DFT results

HgCd$_2$BeTe$_4$ [#6], -0.75% biaxial strain parallel to (010) by AM05 -> effective mass of electrons 0.07 m_0
WTe$_2$, 2D sheet, uniaxial strain of -3% parallel to the shortest primitive vector by SCAN -> effective mass of electrons 0.42 m_0
Ho$_2$KRbS$_4$ [#12] by PET-OMat-S (machine-learned potential) -> heat of formation -1.88 eV per atom
TiFeBiPbO$_6$ [#44], +3% biaxial strain parallel to (001) by r²SCAN -> length of lattice vector a 5.548 Å, b lattice parameter 5.559 Å, c-axis length 8.650 Å, density ρ 7.668 g cm⁻³, mean nearest-neighbour distance 1.997 Å, minimum first-shell distance around Bi 2.285 Å
AlGa$_5$N$_5$P [#156] by PBEsol+D3(BJ) (remark: doubtful: it includes the strain energy of another functional's geometry) -> heat of formation -0.56 eV per atom
AgAl3 [C2/m], +1.6% biaxial strain in the (001) plane by LDA (remark: doubtful: the k-mesh, or the interpolation on it, may be too coarse) -> DOS within ~0.2 eV of E$_F$ 0.313 states/eV per atom
HgCdSbCl [#156] by HSE06 -> computed band gap 0.00 eV
NbSiC2 [P-4m2] by LAK -> DOS within ~0.2 eV of E$_F$ 0.721 states/eV per atom, Fermi-surface average of v$_F$ 3.228 10⁵ m/s
NbTaLiNaO$_6$ [#146], uniaxially strained by +1.2% along [0001] by PBE -> mean ε$_{trans}$ -0.043 %
B$_4$N$_3$P [#8] by GFN1-xTB (tight binding) -> computed band gap 3.46 eV
Ni$_2$CoMgC [#123] by SevenNet-0 (machine-learned potential) -> bulk modulus K 140 GPa
TmCo5Sb [Pnma] by PBE -> heat of formation -0.18 eV per atom
BaTiO3 [Amm2] by SevenNet-0+D3(BJ) (machine-learned potential) -> ΔE relative to P63/mmc -9.74 meV atom⁻¹
GeSi$_2$ [#164] by LDA -> average volume per atom 20.3 Å^3/atom
MnCd2ZnO4 [P3m1], on the lattice of MgCd2ZnO4 by PW91 -> DOS within ~0.2 eV of E$_F$ 0.088 states/eV per atom, electron spin polarization in an energy window around E$_F$ 57.06 %, max. atomic spin moment m$_s$ 4.136 μB
NbTaC$_2$ [#174] by PET-OMAD-S (machine-learned potential) (remark: without LO-TO splitting) -> top zone-centre optical mode 748 cm^-1